First-principles data

| Crystal | Space group | System | Method | Remark | Result |
|---|---|---|---|---|---|
| ScAlNb2O8 | Cm | N substituting for O (site 5 of 8), 1 in 32 | hybrid DFT (HSE06) | - | calculated widest gap in the density of states around EF 2.269 eV; calculated gap between the highest occupied and lowest unoccupied levels 2.269 eV; net spin magnetic moment per cell 1 μ_B; largest local spin magnetic moment μ_spin 0.646 μ_B |
| CuIn6Sb2 | P-62m | (10-10) surface, 6.8 Å film | DFT-PBEsol | - | D(E) averaged from about 0.2 eV below to about 0.2 eV above EF 0.477 states/eV per atom |
| W2Mo2S7Te | Pm | Bi substituting for Mo (next to 5 S and 1 Te), 1 in 4 | rVV10 | doubtful | net spin magnetic moment per cell 0.127 μ_B; largest local spin magnetic moment μ_spin 0.037 μ_B |
| tetragonal Ag₃MnS₄ (100) surface | I-42m | 11.2 Å thin film | DFT (r2SCAN) | - | calculated band gap 0.0 eV |
| orthorhombic Co₃W (100) surface | Pmmn | 8.1 Å thin film | MACE-MPA-0 (machine-learned potential) | - | surface energy γ 2.7 J m-2 |
| Hg7Se3Te4 | Cm | Li substituting for Hg (site 6 of 7), 1 in 21 | DFT (r2SCAN) | - | calculated gap between the highest occupied and lowest unoccupied levels 0.000 eV |
| rhombohedral Au₂GeSb | R-3m | - | DFT-PBEsol | - | lowest ω_opt(Γ) (< 0 if imaginary) 84.54 1/cm |
| SrMg2Rh | R3m | Zn substituting for Mg (site 1 of 2), 1 in 16 | DFT (r2SCAN) | - | a-axis lattice constant 4.587 Å; lattice parameter c 16.87 Å; average of the 6 shortest interatomic distances from the doping site 2.716 Å; relative change in mean atomic volume -1.328 % |
| triclinic Cu₂C₃S₃ | P-1 | point defect Ru_Cu (site 2 of 3), 12.5% Ru doping | hybrid DFT (HSE06) | - | D(E) averaged from about 0.4 eV below to about 0.4 eV above EF 0.186 states/eV per atom |
| Fe2Co4CGe2 | - | (101) film, about 12 Å thick ({111} on the underlying cubic axes) | hybrid DFT (HSE06) | doubtful | work function 4.4 eV |
| Mn2Au3Al | P4mm | neutral Au vacancy (next to 5 Au and 5 Mn), 24-atom cell | hybrid DFT (HSE06) | - | D(E) averaged from about 0.4 eV below to about 0.4 eV above EF 0.247 states/eV per atom; spin polarization near the Fermi level 6.00 %; net spin magnetic moment per cell 35.53 μ_B; largest local spin magnetic moment μ_spin 4.475 μ_B |
| Bi2SSe2 | Pnma | (001) surface, 11.5 Å film | DFT (r2SCAN) | - | valence band maximum below the vacuum level 5.7 eV |